Calculated properties

r2SCAN-L gives Fe substituting for Co (next to 2 Co, 4 Cr and 6 Hf) in HfCrCo [Amm2] (1 in 12) an electronic density of states near the Fermi level (within about 0.4 eV) of 1.096 states/eV per atom.
SCAN+rVV10 predicts that a neutral Bi vacancy (site 1 of 3) in Y4SbBi3 [P2/c] (32-atom cell) (remark: doubtful: the average over energy may be far from the value at the Fermi level itself, and can even change the other way) has an electronic density of states near the Fermi level (within about 0.4 eV) of 0.235 states/eV per atom.
HSE predicts that Al substituting for Fe in Ni3Fe [P63/mmc] (1 in 6) has an electronic density of states near the Fermi level (within about 0.4 eV) of 0.255 states/eV per atom, a spin polarization near the Fermi level of -20.68 %, a net spin magnetic moment per cell of 28.81 μB and a largest local spin magnetic moment μ_spin of 3.463 μB.
HISS+SOC predicts that monoclinic Cd2S2TeZn(010) [No. 8] (8.3 Å slab) has an EA of 3.5 eV.
rev-vdW-DF2 gives palladium on the silver site in tetragonal Ag2Au2Sr [No. 139] (on 1 of 10 sublattice sites) an electronic density of states near the Fermi level (within about 0.4 eV) of 0.323 states/eV per atom.
HSE gives scandium on the zirconium site in orthorhombic Cs2O3Zr [No. 63] (on 1 of 6 sublattice sites) a calculated width of the largest electronic gap close to EF of 3.637 eV, a calculated energy gap between occupied and unoccupied states of 1.599 eV, a net spin magnetic moment per cell of 1 μB and a largest local spin magnetic moment μ_spin of 0.842 μB.
PBEsol+DMFT predicts that palladium on the zirconium site in cubic BaO3Zr (on 1 of 8 sublattice sites) has a largest persistent d-electron local moment in the paramagnet of 0.000 μB and a largest instantaneous d-shell moment m_inst of 1.107 μB.
GGA-PBEsol predicts that tetragonal CoPtW2 [No. 139] has a c13 of 231.7 GPa, a c33 of 487.4 GPa, a c44 of 190.4 GPa and a ν_VRH of 0.307.
r²SCAN gives tetragonal GaInPd2(110) [No. 123] (6.5 Å slab) a surface energy of 1.0 J/m².
GGA-PBEsol predicts that orthorhombic Au2Co2Mn2NNi2 [No. 69] has a mean Co NN distance of 1.886 Å.
HSE gives indium on the tin site (site 1 of 2) in triclinic CGe6Si5Sn2 [No. 1] (on 1 of 6 sublattice sites) a calculated width of the largest electronic gap close to EF of 0.786 eV and a calculated energy gap between occupied and unoccupied states of 0.000 eV.
r2SCAN+SOC gives a neutral vacant carbon site (site 2 of 5) in rhombohedral C5MoTi2V2 [No. 160] (relative to the pure elements, supercell of 40 atoms) (remark: doubtful: it includes the strain energy of another functional's geometry) a ΔEf of 0.1 eV.
BEEF-vdW predicts that monoclinic BiCa2F [No. 14] has a calculated Eg of 1.1 eV.
GGA-PBEsol gives neutral antisite magnesium on the rhodium sublattice (14-fold site) in rhombohedral MgRh4Zr3 [No. 166] (supercell of 32 atoms) an electronic density of states near the Fermi level (within about 0.4 eV) of 0.740 states/eV per atom.
SOGGA predicts that iron on the copper site in cubic Cu3Pt [No. 221] (on 1 of 24 sublattice sites) has an electronic density of states near the Fermi level (within about 0.4 eV) of 0.465 states/eV per atom, a spin polarization near the Fermi level of -13.28 %, a net spin magnetic moment per cell of 4.037 μB and a largest local spin magnetic moment μ_spin of 3.079 μB.
optB88-vdW predicts that cadmium on the germanium site in orthorhombic Cu2GeSe3 (on 1 of 5 sublattice sites) (remark: doubtful: it includes the strain energy of another functional's geometry) has an energy of substitution of -0.5 eV.
r²SCAN gives a neutral vacant silicon site in tetragonal InLa2Si2 [No. 127] (supercell of 30 atoms) an electronic density of states near the Fermi level (within about 0.4 eV) of 0.451 states/eV per atom.
r²SCAN predicts that a neutral vacant selenium site (site 6 of 6) in monoclinic CdMg3Se6Zn2 [No. 8] (supercell of 36 atoms) has an average outward displacement of the defect's nearest neighbors of -0.303 Å and a maximum host-atom displacement of 0.756 Å.
r2SCAN+SOC gives cubic AlNiRh2(110) [No. 225] (4.2 Å slab) a workfunction of 4.8 eV.
DFT-LDA predicts that tetragonal InNp2Pt2(100) [No. 127] (11.4 Å slab) (remark: doubtful: it includes the strain energy of another functional's geometry) has a surface energy of 1.8 J/m².
HSE predicts that a neutral oxygen interstitial in rhombohedral CdS5SeZn5 [No. 146] (relative to the pure elements, supercell of 24 atoms) (remark: doubtful: it includes the strain energy of another functional's geometry) has a ΔEf of 0.2 eV.
vdW-DF-C09 gives monoclinic Ag3Cu2IrNi [No. 8] (remark: doubtful: it includes the strain energy of another functional's geometry) an IrNiCu5–IrNiAg5 mixing energy (Cm endmembers as reference) of 68.90 meV atom⁻¹.
HISS predicts that Mg substituting for Cd (site 5 of 5) in Cd5Zn2Se3Te4 [P1] (1 in 10) has a calculated width of the largest electronic gap close to EF of 1.924 eV and a calculated energy gap between occupied and unoccupied states of 1.924 eV.
HSE gives chromium on the bismuth site in rhombohedral perovskite AlBiO3 (on 1 of 8 sublattice sites) (remark: doubtful: it includes the strain energy of another functional's geometry) an energy of substitution of -1.3 eV.